First-principles data

According to r2SCAN with semicore states, an O atom (bonded to 4 Zn at 1.98 to 2.05 Å) in amorphous gallium zinc oxide with an atomic Ga:Zn ratio of 1:5 (defect-free, quenched sample 3) (remark: such values missed their lab check; a learned potential made the glass) has a ¹⁷O QCC (C_Q) of -1.73 MHz.